Si(100)-(2×1), with one Cl on each dimer atom, surface Si atom (bonded to 3 Si, and to Si of the adsorbate; 1.9 Å below the adsorbate-free surface's top heavy atom) beside reacted SiCl2 (turned into Cl3Si (with Cl from the slab, on Si)), coverage 0.85 per nm² | r2SCAN+rVV10 (remark: other products may be lower) | shortest Si–Si bond length: 2.37 Å | largest bond length d(Si–Si): 2.42 Å | Si–Si bond distance to the adsorbed species: 2.35 Å